DFT results

Task: estimate the r2SCAN+rVV10 result for a mercury substitutional on indium (Hg_In) (9-fold site) in In5 Pt1 Y3 in P31m (1-in-15 replacement).
Answer: electronic density of states near the Fermi level (within about 0.4 eV) 0.293 states/eV per atom